Computed values

Task: estimate the RPBE on rescaled r²SCAN geometries result for a free-standing 0.85 nm diameter [2-1-10] nanowire of Al3Ni2 (P-3m1) (17-atom Al10Ni7 repeat unit) (remark: this method missed its lab check on elements' work functions).
Answer: work function Φ 4.03 eV

Q: What does RPBE on rescaled PBEsol geometries give for a free-standing 0.52 nm thick (100) film of Ni (Fm-3m) (number of atomic layers N = 3) (remark: this method missed its lab check on elements' work functions)?
A: The work function Φ is 4.67 eV.

Q: What does r2SCAN give for a free-standing 1.09 nm thick (111) film of AlNb3 (Pm-3n) (15-atomic-layer slab with two Al-terminated surfaces) (remark: this method missed its lab check on elements' work functions)?
A: The work function Φ is 3.98 eV.

Task: estimate the r2SCAN result for a free-standing 0.66 nm thick (112) film of NbP (I41md) (6-atomic-layer slab, asymmetric termination, ordered H adsorption on the Nb-terminated top side at a coverage of 3.4 × 10¹⁴ atoms/cm²) (remark: this method missed its lab check on elements' work functions).
Answer: electron work function W, mean of the top and bottom sides 4.22 eV

Q: What does PBEsol on rescaled r²SCAN geometries give for a free-standing 1.02 nm diameter [10-10] nanowire of Ti (P63/mmc) (24 atoms per period) (remark: this method missed its lab check on elements' work functions)?
A: The work function Φ is 3.49 eV.

Q: What does r²SCAN+rVV10 give for Br-covered W(110) at a coverage of 7.1 Br atoms/nm², starting from the clean surface (0.85 nm² slab cell) (remark: this method missed its lab check on level shifts)?
A: The Φ is 4.25 eV and the work function change upon surface modification is -0.68 eV.

Q: What does rev-vdW-DF2 give for an adlayer of C2H5 on Al/Ru-terminated RuAl(110) (1.01 nm² cell)?
A: The Φ at 1.0 adsorbates per nm² is 4.29 eV, the q_Bader per adsorbate (average, 1.0 nm⁻²) is -0.36 e, the Φ at 2.0 adsorbates per nm² is 3.76 eV, the q_Bader per adsorbate (average, 2.0 nm⁻²) is -0.41 e, the Φ at 3.0 adsorbates per nm² is 3.36 eV and the q_Bader per adsorbate (average, 3.0 nm⁻²) is -0.42 e.

Task: estimate the r2SCAN result for a free-standing 3.12 nm thick (001) film of WSi2 (I4/mmm) (24 atomic layers, both faces Si-terminated and cut 1.29 Å above the next W layer) (remark: this method missed its lab check on elements' work functions).
Answer: work function Φ 4.57 eV

Task: estimate the RPBE on rescaled r²SCAN geometries result for a free-standing 0.84 nm diameter [001] nanowire of RhSi (Pnma) (26-atom Rh13Si13 repeat unit) (remark: this method missed its lab check on elements' work functions; partly reconstructed from the ideal cut).
Answer: work function Φ 4.51 eV

Q: What does PBEsol on rescaled r²SCAN geometries give for a free-standing 0.43 nm diameter [0001] nanowire of Al3Cu2 (P-3m1) (5-atom Al3Cu2 repeat unit) (remark: this method missed its lab check on elements' work functions)?
A: The work function Φ is 4.03 eV.

Task: estimate the r2SCAN result for a free-standing 1.86 nm diameter [2-1-10] nanowire of CW (P-6m2) (76-atom W38C38 repeat unit) (remark: this method missed its lab check on elements' work functions; magnetic here, unlike the bulk, perhaps spuriously).
Answer: work function Φ 4.82 eV

Task: estimate the rev-vdW-DF2 result for an acetylacetonate (acac) adlayer on Ir(100) (1.19 nm² cell, acac: acetylacetonate).
Answer: Φ at 3.4 adsorbates per nm² 3.59 eV, q_Bader per adsorbate (average, 3.4 nm⁻²) -0.71 e, Φ at 5.0 adsorbates per nm² 4.92 eV and q_Bader per adsorbate (average, 5.0 nm⁻²) -0.39 e